{"compound": "VRuPd2", "space_group": "P4/mmm", "method": "r²SCAN", "formation enthalpy [eV/atom]": -0.13}
{"compound": "K2SiAsP", "space_group": "Ima2, #46", "system": "[001] axis strained uniaxially by -2.4%", "method": "r²SCAN", "energy difference ΔE with respect to the unstrained lattice [meV/atom]": 1.850, "applied uniaxial stress (σ > 0 for tension) [GPa]": -0.869}
{"compound": "Co2UGe2", "space_group": "I4/mmm, #139", "system": "(001) in-plane biaxial strain of +1.6%", "method": "HSE06", "magnetization M [μ_B/atom]": 1.13}
{"compound": "Al2ScCu3Se6", "space_group": "C2, #5", "method": "HSE06+D3", "theoretical direct band gap [eV]": 2.483}
{"compound": "Cd4PdPt", "space_group": "P4/mmm, #123", "method": "PET-OMat-S (machine-learned potential)", "elastic modulus C44 [GPa]": 9.76, "ν (Hill average)": 0.437, "longitudinal acoustic velocity (polycrystalline average) [km s⁻¹]": 3.026, "isotropic aggregate VS [km s⁻¹]": 1.012, "elastic-constant Debye temperature TD [K]": 121.5}
{"compound": "ordered Hf0.75Ti0.25Se2", "space_group": "R-3m, #166", "method": "r²SCAN+D3(BJ)", "threshold energy for strong absorption (10 per micrometer) [eV]": 1.493, "reflectance (589 nm) [%]": 45.09, "index of refraction at 589 nm": 3.042, "extinction coefficient at 589 nm": 2.413, "index of refraction at 193 nm": 1.925, "extinction coefficient at 193 nm": 1.669}
{"compound": "Si3C4", "space_group": "C2/m", "method": "PET-OMat-S (machine-learned potential)", "mean atomic volume [Å³/atom]": 10.1}
{"compound": "Ni2PdIn2", "space_group": "P3m1", "system": "on the lattice of Ni2CuIn2", "method": "r²SCAN", "elastic modulus C33 [GPa]": 305.8, "elastic modulus C44 [GPa]": 35.81, "ν (Hill average)": 0.365, "longitudinal acoustic velocity (polycrystalline average) [km s⁻¹]": 4.677, "isotropic aggregate VS [km s⁻¹]": 2.156, "elastic-constant Debye temperature TD [K]": 288.1}
{"compound": "AuCaAs", "space_group": "P-6m2, #187", "method": "PBEsol", "formation enthalpy [eV/atom]": -0.85}
{"compound": "BeCd3SSe3", "space_group": "P3m1, #156", "method": "SCAN0", "theoretical direct band gap [eV]": 2.719}
{"compound": "Zn6S2Se3Te", "space_group": "Pm, #6", "method": "PBEsol", "formation enthalpy [eV/atom]": -0.64}
{"compound": "HgS", "space_group": "P3m1", "method": "r²SCAN", "theoretical density [g/cm^3]": 7.413, "mean nearest-neighbor separation [Å]": 2.566, "unit-cell edge length a [Å]": 4.193, "unit-cell parameter c [Å]": 27.38, "mean distance between the mercury site and the 4 closest atoms [Å]": 2.567, "measured": "HgS (alpha, P3121): density = 8.1 g/cm³ (298 K)"}